First-principles data

Within PBE, tetragonal PbCaLi2O4 (I-42m) is found to have a formation energy of -1.83 eV per atom. monoclinic NaN3 (sodium azide) (C2/m) was studied in PBEsol (remark: without LO-TO splitting), where its ω_max(Γ) equals 2210 cm⁻¹.